Calculated properties

Within harmonic transition-state theory on RPBE//rev-vdW-DF2, the reaction IrO(MeCp)* → Ir(MeCp)* + O* on Ir(100) (remark: an adsorbate's ring lies on the surface, and has nearly left its metal) is found to have a log10 of the forward rate constant in s⁻¹ (200 °C) of 3.7, a log10 of the forward rate constant in s⁻¹ (300 °C) of 5.2 and a log10 of the forward rate constant in s⁻¹ (400 °C) of 6.3.